| Formula | Case | Method | Remark | Result |
|---|---|---|---|---|
| bare Ru(0001) | reaction OctPO3H2 → C8H18O3P* + H* (by C-H scission; OctPO3H2 = octylphosphonic acid), 1.57 nm² cell | r²SCAN+rVV10 | crowded by its periodic images | dTS(C–H) of the bond cleaved in the reaction 1.41 angstrom; lower bound on the imaginary frequency along the reaction coordinate at the transition state 868 1/cm |
| amorphous AlN | reaction Al-N + NH3 → Al-NH2 + H-N of one molecule with one Al-N bond, at one 1.86 Å bond picked for a low transition state, with the attacked Al bonded to 4 N, and the leaving N to 4 Al at angles of 86°, 107° and 162° to the bond | r²SCAN on r²SCAN+rVV10 geometries | the same calculation in r2SCAN+rVV10 missed its lab check on reaction energies; a learned potential made the glass; other bonds change too; the search is unsure in glasses with a metal; the attacked bond doesn't fully break | reaction energy relative to the gas-phase molecule and the pristine glass (negative = exothermic) 0.03 eV |
| gas-phase dissociation NHtBu⁺ (rearranged) → (CH3)2CNH⁺ + CH3 | parent molecule: tert-butylaminyl radical | ωB97M-V//ωB97X-D3(BJ) | not checked against measurements | energy change on dissociation at 0 K 4.70 eV |
| free pair of neutral iron and gallium atoms | lowest potential curve found, separated-atom asymptote set to zero | scalar-relativistic r²SCAN | not checked against measurements | pair interaction energy at an interatomic distance of 0.6 Å 677.4 eV; pair interaction energy at an interatomic distance of 0.7 Å 399.6 eV; pair interaction energy at an interatomic distance of 0.8 Å 244.9 eV; pair interaction energy at an interatomic distance of 0.9 Å 150.0 eV; pair interaction energy at an interatomic distance of 1 Å 92.25 eV; pair interaction energy at an interatomic distance of 1.1 Å 57.54 eV |
| α-cristobalite SiO2(101) with 4.9 single silanols per nm² | reaction Hf-O-H* + HfCl4 → Hf-O-HfCl3* + HCl (next cycle's ligand exchange; following O-H* + HfCl4 → O-HfCl3* + HCl and then O-HfCl3* + H2O → O-HfCl2(OH)* + HCl and then O-HfCl2(OH)* + H2O → O-HfCl(OH)2* + HCl and then O-HfCl(OH)2* + H2O → O-Hf(OH)3* + HCl; the grafted Hf is bonded to one O and one OH of the surface), 1.63 nm² cell | RPBE//r²SCAN+rVV10 | r2SCAN+rVV10 missed its lab check on barriers; a lower path may exist | activation barrier from the adsorbed state 1.16 eV; ETS − E(separated reactants) 0.43 eV; barrier for the back reaction of the adsorbed products 0.08 eV; overall energy barrier including desorption (largest rise from any state to a later one) 1.16 eV |
| H2 adsorbed on Al-terminated γ-TiAl(110) | - | rev-vdW-DF2 | - | H–H bond length in the adsorbate 0.75 angstrom |
| beta-Si3N4 | C replacing N adjacent to P replacing Si (CN–PSi), charge -1, spin 1/2, on the N site with 3 Si at a mean 1.74 Å, about Cs symmetry, nucleus: N with 1 P at 1.73 Å and 2 Si at 1.73 to 1.75 Å, 1.73 Å from the atom with the most spin | HSE06 | this charge is never the stable one | ¹⁴N principal hyperfine coupling constant (smallest in magnitude) 9.49 MHz; principal component of A(¹⁴N) with the second-largest magnitude 9.75 MHz; A(¹⁴N) principal value (largest in magnitude) 11.8 MHz; core-polarization contribution to the ¹⁴N isotropic hyperfine coupling constant -0.03 MHz |
| splitting of chemisorbed CH3C(CH2)CH2 into adsorbed CH3C(CH)CH2 and a hydrogen adatom on Al-terminated RuAl(100) | - | rev-vdW-DF2 | this method missed its lab check | intrinsic activation energy of the surface step, from the adsorbed reactant 1.48 eV |
| a shorted capacitor of polar (Pca21) HfO2 (001) between TaN(001) electrodes | 8 cation planes thick, rock-salt TaN strained to fit the film, abrupt single-domain model, polarization counted from cubic fluorite, planes counted from the interface that the polarization points away from | r²SCAN+rVV10 | not checked against measurements; the electrode is strained by up to 6.4%; an electrode reconstructed | mean QTAIM charge of the cations in cation plane 1 2.49 e; mean QTAIM charge of the cations in cation plane 2 2.66 e; mean QTAIM charge of the cations in cation plane 3 2.66 e; mean QTAIM charge of the cations in cation plane 4 2.66 e; mean QTAIM charge of the cations in cation plane 5 2.66 e; mean QTAIM charge of the cations in cation plane 6 2.66 e |
| uncharged aqueous species [NbOCl(OH)2(H2O)2] | geometry: distorted octahedral, multiplicity: 1 | ωB97M-V/SMD//B3LYP-D4 with no outer waters | - | highest occupied molecular orbital (HOMO) energy -10.555 eV; LUMO energy (may be a diffuse state) 0.535 eV; continuum solvation energy -140.8 kJ/mol; dipole moment μ 12.55 D |
| AlMe3 adsorbed on GaN(0001), with three Cl for every four top Ga atoms | coverage 0.95 per nm², reacted: split into AlC2H6Cl (with Cl from the surface, unbound) and CH3 (on Ga), 1 Al-C bond opened | RPBE-D3//r²SCAN+rVV10 | not checked against measurements; the slab has an unscreened polarization field; counts from the monomer, though the vapour can be largely dimers; other products may be lower | reactive chemisorption energy, gas-phase reference (negative = exothermic) -1.04 eV |
| Cl at the Ru(0001)/Si-terminated 3C-SiC(111) coincidence interface | solute substitution for Ru at a distance of 0.7 Å from the interface plane, one solute per 0.76 nm², 4:3 surface-cell coincidence, 30° rotation, strain on SiC 1.4% and 1.4% | r²SCAN | not checked against measurements; an idealized interface, with no sites tried inside the SiC | E_seg vs. substitutional solute in bulk Ru (E_seg < 0: segregation favored) -2.01 eV |
| otherwise chlorine-covered, 2×1-reconstructed (001) surface of silicon | reaction SiHCl3(g) → SiCl3* + H* (dissociative adsorption) at the two atoms of one dimer (bare Si and bare Si), simulation cell of area 2.36 nm² | transition-state theory on r²SCAN+rVV10 | this method missed its lab check on barriers | log10 reaction rate (s⁻¹ per free site, from the gas, 1 Torr, 400 °C) 0.0; log10 reaction rate (s⁻¹ per free site, from the gas, 1 Torr, 600 °C) 0.3; log10 reaction rate (s⁻¹ per free site, from the gas, 1 Torr, 800 °C) 0.6; log10 reaction rate (s⁻¹ per free site, from the gas, 1 Torr, 1000 °C) 0.8; log10 of the rate constant (s⁻¹) for reaction from the adsorbed state at 400 °C 7.2; log10 of the rate constant (s⁻¹) for reaction from the adsorbed state at 600 °C 8.3 |
| P42/nmc tetragonal Hf0.5Zr0.5O2, La on 6.25% of cation sites, compensating O vacancies on 1.56% of O sites | coherent with the (001) plane of the polar phase at -3% biaxial strain, in its own most stable orientation, one SQS supercell (Hf15Zr15La2O63) | PBEsol | not checked against measurements; the tetragonal cell is distorted, and is tetragonal only on average | shortest cell edge in the pseudocubic setting 4.908 angstrom; median of the three pseudocubic lattice parameters 5.113 angstrom; longest edge of the pseudocubic cell 5.268 angstrom |
| gas-phase dissociative electron attachment e⁻ + GeMe(OMe)3 → GeMe(OMe)2⁻ + OCH3 | - | B2GP-PLYP-D3(BJ)//ωB97X-D3(BJ) | not checked against measurements | thermochemical onset at 0 K 2.07 eV |
| splitting of chemisorbed SiCl3F into adsorbed SiCl2F and a chlorine adatom on Si-terminated Mo5Si3(110) | - | rev-vdW-DF2 | not checked against measurements | reaction energy for separately adsorbed reactants and products -1.52 eV |